Simulation summary

- Mg3N2 (space group Ia-3), Sr substituting for Mg, 1 in 24: r2SCAN+rVV10 ΔE_sub 1.73 eV
- Pb7Se4Te3 (space group Cm), chlorine substituting for selenium (site 2 of 4), substituted fraction x = 1/12: PBEsol (remark: doubtful) ΔE_sub -0.21 eV